First-principles data

Calculations on the gas-phase ion-pair formation e⁻ + BCl2(Me-amd) → BCl2⁺ + Me-amd⁻ + e⁻ (Me-amd: N,N'-dimethylacetamidinato) with CCSD(T)//ωB97X-D3(BJ) (remark: not checked against measurements) yield a thermochemical threshold at 0 K of 10.94 eV.
Calculations on oxygen on the tellurium site in BiSbTe3 [P2/m, monoclinic] (ordered alloy, 2n site, 1 Sb + 2 Bi nearest neighbours at a mean 3.04 Å) with HSE06 (remark: a lower state may be missing; this method missed its lab check) yield an only stable charge state of 0.00 e.
With r²SCAN, we obtain for CeO2 [Fm-3m] (fluorite-type structure, in shear on (001) along [100], other stresses relaxed) (remark: past the first instability in r2SCAN) a lowest phonon frequency on a small supercell's q-grid at shear strain γ = 28% (zone-center acoustic modes omitted, negative for an unstable mode) of -1.65 THz, a lowest phonon frequency on a small supercell's q-grid at shear strain γ = 31.5% (zone-center acoustic modes omitted, negative for an unstable mode) of -3.01 THz, a lowest phonon frequency on a small supercell's q-grid at shear strain γ = 35% (zone-center acoustic modes omitted, negative for an unstable mode) of -3.88 THz and a lowest phonon frequency on a small supercell's q-grid at shear strain γ = 38.5% (zone-center acoustic modes omitted, negative for an unstable mode) of -4.49 THz.
Calculations on the transition state for diffusion of S into the N-terminated ε-TaN(10-11) surface (1.2 sulfur atoms per square nanometre, between its most stable site on the surface and its most stable site 2.15 to 4.3 Å down) with rev-vdW-DF2 (remark: the saddle leads to a state with a displaced host atom) yield a maximum relaxation distance of any host atom of 1.56 Å and an elastic energy of the host crystal of 6.95 eV.